Computed values

1. Al<sub>2</sub>InC [P6<sub>3</sub>/mmc, #194], at 4 GPa: optB88-vdW cell volume per atom 14.8 Å³/atom
2. BiSc<sub>2</sub>Sb [P-6m2, #187]: DFT (PBEsol) cell volume per atom 25.6 Å³/atom
3. Al<sub>2</sub>AgS<sub>3</sub>I [Cm, #8]: HSE06 hybrid DFT computed smallest direct gap 2.916 eV
4. B<sub>2</sub>SbAs [Cm, #8], Cm order with 44% unlike pairs: GW (G0W0 from HSE06) computed E<sub>gap</sub> 1.36 eV